## BiIn$_3$Se$_6$ in #6, same cell size and shape as BiSb$_3$Se$_6$
rVV10 results
lowest zone-centre optic mode frequency (negative when imaginary): 28.44 1/cm